Calculations on B2PN in I-42d, #122 with r²SCAN yield an elastic stiffness constant C13 of 115.0 GPa, an elastic stiffness constant C33 of 483.8 GPa, an elastic stiffness constant C44 of 265.3 GPa, a ν_VRH of 0.133, an estimated Vickers hardness (empirical correlation) of 35.71 GPa and a longitudinal wave velocity of the polycrystalline aggregate of 13.18 km s⁻¹. Calculations on AgScBa2O4 in P4/mmm, #123 with GGA-PBEsol yield an elastic stiffness constant C13 of 45.77 GPa, an elastic stiffness constant C33 of 199.5 GPa, an elastic stiffness constant C44 of 14.40 GPa and a ν_VRH of 0.331. Calculations on Pt2Ni3Co in P3m1, #156 with GGA-PBEsol yield an elastic stiffness constant C13 of 146.1 GPa, an elastic stiffness constant C33 of 391.9 GPa, an elastic stiffness constant C44 of 69.95 GPa, a largest atomic spin magnetic moment of 1.818 μB, a ν_VRH of 0.322 and a longitudinal wave velocity of the polycrystalline aggregate of 5.178 km s⁻¹. With GGA-PBEsol, we obtain for BGa2As2Sb in P3m1 an elastic stiffness constant C13 of 33.48 GPa, an elastic stiffness constant C33 of 175.2 GPa, an elastic stiffness constant C44 of 44.72 GPa, a ν_VRH of 0.226, an estimated Vickers hardness (empirical correlation) of 7.888 GPa and a longitudinal wave velocity of the polycrystalline aggregate of 5.156 km s⁻¹. With LDA, we obtain for hcp Fe in P6_3/mmc, #194 an elastic stiffness constant C13 of 187.8 GPa, an elastic stiffness constant C33 of 707.0 GPa, an elastic stiffness constant C44 of 197.2 GPa, a ν_VRH of 0.248, a longitudinal wave velocity of the polycrystalline aggregate of 8.084 km s⁻¹ and a polycrystalline shear wave velocity of 4.680 km s⁻¹. When Fe (Im-3m) is measured, the longitudinal speed of sound is 5.85 km/s (polycrystal, 293 K). When Fe (cubic) is measured, the transverse speed of sound is 3.23 km/s (0 K). When Fe (α, bcc, Im-3m) is measured, the Poisson's ratio is 0.28. Calculations on In3Ga2AlP6 in P-4m2 with GGA-PBEsol yield an elastic stiffness constant C13 of 57.71 GPa, an elastic stiffness constant C33 of 111.0 GPa, an elastic stiffness constant C44 of 51.22 GPa, a ν_VRH of 0.277, an estimated Vickers hardness (empirical correlation) of 5.969 GPa and a longitudinal wave velocity of the polycrystalline aggregate of 5.489 km s⁻¹. With GGA-PBEsol, we obtain for ordered Mg0.5Cd0.5SiP2 in I-4, #82 an elastic stiffness constant C13 of 65.96 GPa, an elastic stiffness constant C33 of 95.69 GPa, an elastic stiffness constant C44 of 51.01 GPa, a ν_VRH of 0.302, a longitudinal wave velocity of the polycrystalline aggregate of 6.372 km s⁻¹ and a polycrystalline shear wave velocity of 3.393 km s⁻¹. With GGA-PBEsol, we obtain for SnSrCs2Te4 in I-42m, #121 an elastic stiffness constant C13 of 8.58 GPa, an elastic stiffness constant C33 of 38.22 GPa, an elastic stiffness constant C44 of 3.81 GPa, a ν_VRH of 0.359, a longitudinal wave velocity of the polycrystalline aggregate of 2.045 km s⁻¹ and a polycrystalline shear wave velocity of 0.959 km s⁻¹. Calculations on Y2GeC in R-3m with GGA-PBEsol yield an elastic stiffness constant C13 of 46.52 GPa, an elastic stiffness constant C33 of 147.7 GPa, an elastic stiffness constant C44 of 54.81 GPa, a ν_VRH of 0.246, a longitudinal wave velocity of the polycrystalline aggregate of 5.368 km s⁻¹ and a polycrystalline shear wave velocity of 3.117 km s⁻¹. Calculations on NiCuW2 in P4/mmm, #123 with GGA-PBEsol yield an elastic stiffness constant C13 of 234.2 GPa, an elastic stiffness constant C33 of 293.6 GPa, an elastic stiffness constant C44 of 148.2 GPa, a direction-averaged Drude plasma frequency of 5.929 eV, a Drude ħω_p (ab-plane component) of 6.304 eV and an unscreened plasma frequency along c of 5.098 eV. Calculations on GeV2S4Se2 in P-3m1 with rVV10 yield an elastic stiffness constant C13 of 15.89 GPa, an elastic stiffness constant C33 of 43.48 GPa, an elastic stiffness constant C44 of 11.46 GPa, a largest atomic spin magnetic moment of 0.972 μB and a ν_VRH of 0.249. With r²SCAN, we obtain for MgAs2 in I4_122, #98 an elastic stiffness constant C13 of 29.60 GPa, an elastic stiffness constant C33 of 90.25 GPa, an elastic stiffness constant C44 of 27.16 GPa and a ν_VRH of 0.294. Calculations on Sr2GeI6 in R-3m, #166 with rVV10 yield an elastic stiffness constant C13 of 10.46 GPa, an elastic stiffness constant C33 of 22.82 GPa, an elastic stiffness constant C44 of 6.86 GPa and a ν_VRH of 0.292. With GGA-PBEsol, we obtain for TaLaSr2Se6 in R-3, #148 an elastic stiffness constant C13 of 37.66 GPa, an elastic stiffness constant C33 of 58.60 GPa, an elastic stiffness constant C44 of 22.60 GPa, a ν_VRH of 0.331, a longitudinal wave velocity of the polycrystalline aggregate of 3.764 km s⁻¹ and a polycrystalline shear wave velocity of 1.891 km s⁻¹. Calculations on AgPt in P-6m2, #187 with GGA-PBEsol yield an elastic stiffness constant C13 of 123.3 GPa, an elastic stiffness constant C33 of 305.9 GPa, an elastic stiffness constant C44 of 37.83 GPa, a ν_VRH of 0.350, a longitudinal wave velocity of the polycrystalline aggregate of 4.216 km s⁻¹ and a polycrystalline shear wave velocity of 2.027 km s⁻¹. With GGA-PBEsol, we obtain for ZnHgCdS3 in P3m1, #156 an elastic stiffness constant C13 of 47.80 GPa, an elastic stiffness constant C33 of 115.4 GPa, an elastic stiffness constant C44 of 17.47 GPa, a ν_VRH of 0.361, a longitudinal wave velocity of the polycrystalline aggregate of 4.000 km s⁻¹ and a polycrystalline shear wave velocity of 1.865 km s⁻¹. Calculations on PtTa in P4/mmm, #123 with GGA-PBEsol yield an elastic stiffness constant C13 of 193.7 GPa, an elastic stiffness constant C33 of 466.5 GPa, an elastic stiffness constant C44 of 169.8 GPa, a ν_VRH of 0.295, a longitudinal wave velocity of the polycrystalline aggregate of 4.772 km s⁻¹ and a polycrystalline shear wave velocity of 2.575 km s⁻¹. With HSE, we obtain for ordered Mg0.5Hg0.5O in R-3m, #166 an elastic stiffness constant C13 of 51.45 GPa, an elastic stiffness constant C33 of 426.3 GPa, an elastic stiffness constant C44 of 5.02 GPa and a ν_VRH of 0.364. With GGA-PBEsol, we obtain for ordered Sc0.25In0.25Al0.5N in P-4m2, #115 an elastic stiffness constant C13 of 141.3 GPa, an elastic stiffness constant C33 of 217.5 GPa, an elastic stiffness constant C44 of 89.44 GPa, a ν_VRH of 0.321, a longitudinal wave velocity of the polycrystalline aggregate of 7.605 km s⁻¹ and a polycrystalline shear wave velocity of 3.902 km s⁻¹. Calculations on NiRh2W in I4/mmm, #139 with GGA-PBEsol yield an elastic stiffness constant C13 of 242.2 GPa, an elastic stiffness constant C33 of 448.2 GPa, an elastic stiffness constant C44 of 168.5 GPa, a ν_VRH of 0.302, a longitudinal wave velocity of the polycrystalline aggregate of 5.870 km s⁻¹ and a polycrystalline shear wave velocity of 3.125 km s⁻¹. With GGA-PBEsol, we obtain for TlInK2I6 in R3, #146 an elastic stiffness constant C13 of 11.27 GPa, an elastic stiffness constant C33 of 12.51 GPa, an elastic stiffness constant C44 of 6.42 GPa, a ν_VRH of 0.364, a longitudinal wave velocity of the polycrystalline aggregate of 2.056 km s⁻¹ and a polycrystalline shear wave velocity of 0.951 km s⁻¹. With HSE, we obtain for In2AuNb in P4/mmm, #123 an elastic stiffness constant C13 of 92.68 GPa, an elastic stiffness constant C33 of 197.5 GPa, an elastic stiffness constant C44 of 54.39 GPa, a ν_VRH of 0.308, a longitudinal wave velocity of the polycrystalline aggregate of 4.262 km s⁻¹ and a polycrystalline shear wave velocity of 2.245 km s⁻¹. Calculations on Y2OH4 in R-3m with HSEsol yield an elastic stiffness constant C13 of 45.35 GPa, an elastic stiffness constant C33 of 206.9 GPa, an elastic stiffness constant C44 of 59.98 GPa, a ν_VRH of 0.247, a longitudinal wave velocity of the polycrystalline aggregate of 6.495 km s⁻¹ and a polycrystalline shear wave velocity of 3.765 km s⁻¹. Calculations on AlRbPH in P6_3mc, #186 with LDA yield an elastic stiffness constant C13 of 23.26 GPa, an elastic stiffness constant C33 of 61.52 GPa, an elastic stiffness constant C44 of 28.86 GPa, a ν_VRH of 0.243, a longitudinal wave velocity of the polycrystalline aggregate of 5.310 km s⁻¹ and a polycrystalline shear wave velocity of 3.095 km s⁻¹.